DFT results

r2SCAN predicts that an In atom (bonded to 6 O at 2.06 to 2.32 Å) in amorphous 2:2:1 indium-gallium-zinc oxide (non-defective cell, melt-quench realization 3) (remark: such values missed their lab check, which had only other elements; a learned potential made the glass) has a quadrupole coupling C_Q of ¹¹⁵In of -263 MHz and a field-gradient asymmetry η of 0.62. PBE0-D3(BJ)//ωB97X-D3(BJ) gives the gas-phase dissociative electron attachment e⁻ + Rh(allyl) → Rh + allyl⁻ (remark: not checked against measurements; a ground state's spin is unsure; an atom's spin-orbit lowering may be too small) a thermochemical threshold energy at 0 K of 2.48 eV. LAK ΔSCF on r2SCAN geometries gives an O atom (neighbours Ga at 1.88 Å (which has 5 O), Ga at 1.89 Å (5 O), Ga at 1.91 Å (5 O)) in am-Ga2O3 (non-defective cell, melt-quench realization 4) (remark: not checked against measurements; a learned potential made the glass) a core-level O 1s binding-energy shift (relative to its element's mean in the defect-free film) of 0.08 eV. rev-vdW-DF2 on r2SCAN+rVV10 geometries gives single Zr adatom on a free-standing pristine 1T-HfS2 monolayer (remark: the same calculation in r2SCAN+rVV10 missed its lab check; may not be converged) a binding energy (at its deepest site, against the free atom, positive if bound) of 5.47 eV and an energy relative to the free atom (at the transition state for passing through) of -2.73 eV. PBEsol gives SrTiO3 perovskite ((001)-oriented film under -1% biaxial strain, space group I4cm, pseudocubic setting with a ≤ b) (remark: the same calculation in r2SCAN+rVV10 missed its lab check; functionals disagree on how polar it is; the cell is polar, so this may be a frozen ferroelectric's response; r2SCAN+rVV10 missed a lab check of how strain shifts anatase's soft mode; omits the quantum motion that keeps real SrTiO3 non-polar) a soft-mode frequency along a of 58 cm-1, a soft-mode frequency along b of 57 cm-1, a soft-mode frequency along c of 122 cm-1, a soft-mode share of the ionic permittivity along a of 0.29, a soft-mode share of the ionic permittivity along b of 0.31 and a soft-mode share of the ionic permittivity along c of 0.40. r2SCAN with HSE06 band edges gives a nickel dopant on a magnesium site (NiMg) in magnesium oxide (remark: less sure for a partly filled d or f shell; the host's gap may be too narrow; this method missed its lab check) a transition level above valence band (+2/+1) of 1.11 eV, a transition level below conduction band (+2/+1) of 5.43 eV, a transition level above valence band (+1/0) of 1.50 eV, a transition level below conduction band (+1/0) of 5.04 eV, a transition level above valence band (0/-1) of 5.64 eV and a transition level below conduction band (0/-1) of 0.90 eV. transition-state theory on r2SCAN+rVV10 gives (dimethylamino)trimethylsilane adsorbed on bare TiN(100) (1.16 nm² cell) (remark: not checked against measurements) a Arrhenius activation energy of molecular desorption (250 °C) of 1.11 eV, a log10 of the prefactor of molecular desorption in s⁻¹ (250 °C) of 19.3, a log10 of the rate constant of molecular desorption in s⁻¹ (150 °C) of 6.1, a log10 of the rate constant of molecular desorption in s⁻¹ (250 °C) of 8.7, a log10 of the rate constant of molecular desorption in s⁻¹ (350 °C) of 10.4 and a log10 of the rate constant of molecular desorption in s⁻¹ (450 °C) of 11.6. rev-vdW-DF2 on r2SCAN+rVV10 geometries gives one Ir atom on free-standing monolayer 1H-MoS2 with one S vacancy in the upper face, at 4% biaxial tension (remark: not checked against measurements; leaving the opening costs more) a barrier to pass through the sheet from where it lands (from above) of 2.44 eV and a barrier to pass through the sheet from where it lands (from below) of 2.44 eV. PBEsol on r2SCAN+rVV10 geometries predicts that Ti-site-substituted BaTiO3 in the perovskite structure (1 Si per 8 f.u.) (stress-free, space group Cm, pseudocubic axes a ≤ b ≤ c) (remark: not checked against measurements; functionals give different space groups) has a mean Born effective charge of Si along a of 4.98 e, a mean Born effective charge of Si along b of 4.98 e, a mean Born effective charge of Si along c of 4.21 e, a mean Born effective charge of O along a of -3.03 e, a mean Born effective charge of O along b of -3.03 e and a mean Born effective charge of O along c of -2.67 e. PBEsol gives anatase TiO2:Al (4 Al replacing Ti, 2 O vacancies, 8-formula-unit cell) (most stable configuration found, fully relaxed cell, P1 symmetry, ideal anatase axes with a ≤ b) (remark: the same calculation in r2SCAN+rVV10 missed its lab check; the anatase cell is probably only metastable; the anatase cell is partly reconstructed) a soft-mode frequency along a of 283 cm-1, a soft-mode frequency along b of 104 cm-1, a soft-mode frequency along c of 301 cm-1, a soft-mode share of the ionic permittivity along a of 0.09, a soft-mode share of the ionic permittivity along b of 0.15 and a soft-mode share of the ionic permittivity along c of 0.15. HSE06 predicts that a fluorine dopant on a selenium site (FSe) in alpha-germanium selenide (space group Pnma) has a distance from the F atom to its nearest neighbour, Ge (charge +1) of 2.01 Å, a displacement of the F atom from the lattice site (charge +1) of 0.80 Å, a distance from the F atom to its nearest neighbour, Ge (charge -1) of 1.83 Å and a displacement of the F atom from the lattice site (charge -1) of 1.10 Å. harmonic transition-state theory on RPBE//rev-vdW-DF2 predicts that SiOC(CH3)(CHC(CH3)(O))_ad → acac_ad + Si_ad on ruthenium (10-15) (acac: acetylacetonate) has a log10 of the forward rate constant in s⁻¹ (200 °C) of 8.1, a log10 of the forward rate constant in s⁻¹ (300 °C) of 9.0, a log10 of the forward rate constant in s⁻¹ (400 °C) of 9.7 and a log10 of the backward rate constant in s⁻¹ (300 °C, per site at unit coverages) of 4.2. r2SCAN+rVV10 predicts that the β-Si3N4(0001) surface bearing 6.0 NH2 and 6.0 NH per nm², with adsorbed H2S (molecular adsorption, coverage 0.67 nm⁻²) (remark: not checked against measurements) has an adsorption energy (negative if bound) of -0.32 eV. PBEsol predicts that polar orthorhombic (Pca21) HfO2 with In on 6.25% of the cation sites and compensating vacancies on 1.56% of the O sites ((001) film with ε_xx = ε_yy = +2% in the film plane, one quasirandom Hf30In2O63 supercell, monodomain, index 1 for the long axis, index 3 for the polarization direction relative to fluorite) (remark: not checked against measurements) has an elastic constant C44 of 80 GPa, an elastic constant C55 of 66 GPa and an elastic constant C66 of 97 GPa. r2SCAN+rVV10 gives MoCl5 adsorbed on a full inhibitor layer of benzenethiol (bound by PhSH → C6H5* + S* + ½ H2; 2.0 per nm²) on bare W(110) (1.48 nm² cell) (remark: not checked against measurements; the inhibitors move aside, over an unknown barrier) a molecular adsorption energy (negative if bound) of -2.18 eV. r2SCAN ΔSCF on r2SCAN+rVV10 geometries gives a Si atom (in Cl5Si2; bonded to 3 Cl and Si, and to O of the surface) of reacted Si2Cl6 (split into Cl5Si2 (on Hf and O) and Cl (on Hf)) on monoclinic HfO2(-111) hydroxylated to 2.3 bridged and 2.3 terminal OH groups/nm² (areal coverage of 0.76 per square nanometer) (remark: not checked against measurements; other products may be lower) a core-level Si 2p3/2 binding-energy shift (relative to Si bonded to 3 Cl and Si in gaseous Si2Cl6) of -1.63 eV, an initial-state part of the Si 2p3/2 shift (relative to Si bonded to 3 Cl and Si in gaseous Si2Cl6) of -0.43 eV and a final-state (screening) part of the Si 2p3/2 shift (relative to Si bonded to 3 Cl and Si in gaseous Si2Cl6) of -1.20 eV. a collision-limit estimate on PBE0-D3(BJ) gives the gas-phase reaction Ni(CO)3(CNMe) → Ni(CO)3 + CNMe (CNMe: methyl isocyanide) (remark: not checked against measurements) a log10 of an upper bound on the high-pressure rate constant in s⁻¹ (200 °C) of 3.6, a log10 of an upper bound on the high-pressure rate constant in s⁻¹ (300 °C) of 6.0 and a log10 of an upper bound on the high-pressure rate constant in s⁻¹ (400 °C) of 7.6. PBEsol gives Pca2₁ ZrO2 (film orientation (101), biaxial strain ε = +3%) (remark: not checked against measurements) a mean static permittivity (at fixed strain) of 33.1, a static permittivity normal to the film (at fixed strain) of 30.6, a mean optical permittivity of 5.51, a static permittivity along the long axis a (at fixed strain) of 23.4, a static permittivity along b (at fixed strain) of 37.1 and a static permittivity along the polar axis c (at fixed strain) of 38.6. r2SCAN+rVV10 on rescaled rev-vdW-DF2 geometries gives In in place of one Ni atom in the top plane of the ferromagnetic Ni(111) surface (remark: the same calculation in rev-vdW-DF2 missed its lab check on pure metals) a substitution energy (In taken from gaseous InH3 minus 3/2 H2, Ni returned to ferromagnetic solid Ni) of -3.21 eV and a segregation energy (from the like site 4.0 Å deep, negative if this site is favored) of -1.63 eV. ωB97M-V//ωB97X-D3(BJ) predicts that gaseous Ir(CO)(PF3)⁺ (cation of: carbonyl(trifluorophosphine)iridium) has a ground-state spin multiplicity of 1. ωB97X-D3(BJ) gives the gas-phase abstraction reaction of Cl atoms with SiHCl3 to give SiCl3 and HCl an activation entropy at 298 K and 1 bar (from separated reactants, doublet path) of -97.0 J/(mol K) and a zero-point contribution to the activation enthalpy (from separated reactants, doublet path) of -1.3 kJ/mol. scalar-relativistic r2SCAN gives a pair of neutral Ge and Sn atoms in vacuum (lowest electronic state found, head-on collision, vs. center-of-mass energy) (remark: not checked against measurements) a distance of closest approach (at 1000 eV) of 0.647 Å and a distance of closest approach (at 3000 eV) of 0.4626 Å. r2SCAN predicts that an O atom (bonded to 3 In and 1 Ga; 3.86 Å from the defect) at interstitial H (charge +1; as a hydroxyl; nearest metals Ga at 2.5 Å, In at 2.7 Å, In at 2.8 Å, Ga at 3.1 Å and In at 3.1 Å) in amorphous InGaZnO4 (remark: not checked against measurements; a learned potential made the glass; without the cell's charged background, about 0.2 eV higher per unit of positive charge; with the core hole its sign may differ) has an initial-state O 1s binding-energy shift (relative to its element's mean in the defect-free film) of 0.08 eV and an initial-state O 1s binding-energy shift (relative to the same atom without the defect) of 0.01 eV. r2SCAN-D4//ωB97X-D3(BJ) predicts that the formation of the AsOCl⁺/Cl⁻ ion pair in electron collisions with free AsOCl2 molecules (remark: not checked against measurements) has a thermochemical threshold energy at 0 K of 8.56 eV. r2SCAN-D4//PBE0-D3(BJ) predicts that the gas-phase reaction chd → cyclo[CH2CHCHCHCHCH] + H (chd: 1,3-cyclohexadiene) has a reaction enthalpy at 298 K of 284.1 kJ/mol. dielectric-dependent range-separated hybrid r2SCAN gives Bi on Ga's site in free-standing monolayer GaS (remark: such values missed their lab check) a transition level above valence band (0/-1) of 3.39 eV, a transition level below conduction band (0/-1) of 0.91 eV, a transition level relative to the vacuum level (0/-1) of -3.95 eV, a transition level above valence band (-1/-2) of 4.10 eV, a transition level below conduction band (-1/-2) of 0.19 eV and a transition level relative to the vacuum level (-1/-2) of -3.24 eV. ωB97M-V//ωB97X-D3(BJ) predicts that gaseous B(OH)3 (name: trihydroxyborane) has a change in the cation's energy on relaxing from the neutral's geometry of -0.53 eV. r2SCAN predicts that an In atom (neighbours O at 2.09, 2.12, 2.19, 2.19 and 2.20 Å; nearest metal Zn at 3.04 Å; 2.13 Å from the defect) at an O vacancy (charge +1; the missing O was bonded to 2 In and 2 Zn; nearest metals Zn at 1.9 Å, In at 2.0 Å, In at 2.1 Å, Zn at 2.3 Å and Zn at 3.1 Å) in amorphous InZnO_x (In/Zn = 1/1) (remark: a learned potential made the glass; it may ionize in a larger cell; this form is never the stable one in HSE06) has a net s spin on the atom (in its PAW sphere) of 0.013 electrons, a net p spin on the atom (in its PAW sphere) of 0.015 electrons and a net d spin on the atom (in its PAW sphere) of 0.010 electrons. ωB97X-D3(BJ) gives gaseous Si(SiH3)F2⁻ (singlet, anion of: difluoro(silyl)silicon) a Hirshfeld charge on the central Si atom of -0.10 e, a Hirshfeld charge on the silyl ligand of -0.32 e and a Hirshfeld charge on each F atom of -0.29 e. optB88-vdW//r2SCAN+rVV10 predicts that the reaction O-H* + MoO2Cl2 → O-MoO2Cl* + HCl at a full inhibitor layer of pivalic acid (bound by tBuCOOH + OH* → C5H9O2* + H2O; 3.6 per nm²) on amorphous Al2O3 with 7.2 OH/nm² (surface cell area 1.11 nm²) (remark: not checked against measurements; a higher saddle may lie on the way; from a constrained structure, not a true saddle; one patch of a glass that a learned potential made; the slab has a lower form; the true top may be higher) has a transition-state energy (relative to the separated reactants) of 2.30 eV and an activation barrier (from the adsorbed state) of 2.71 eV. r2SCAN+rVV10 gives monoclinic (P21/c) Hf0.5Zr0.5O2 with Sc on 6.25% of the cation sites and Ta on 6.25% of the cation sites (stress-free, one quasi-random Hf14Zr14Sc2Ta2O64 cell) a density of 7.927 g/cm³ and an effective polar phonon frequency of 347 cm-1. r2SCAN+rVV10 gives Ta_2/1T-HfS2 (monolayer) (unreacted adsorbed state) (remark: this method missed its lab check; rests on an intact structure that is metastable against reacting with the surface) an energy of the heaped or upright form less the flat-lying form of 1.37 eV.